Rb2CdHfSe4 (#187), +1.5% biaxial strain parallel to (0001), zero out-of-plane strain; DFT (PBE); E_strain: 3.178 meV atom⁻¹; mean in-plane stress (negative in compression): 0.954 GPa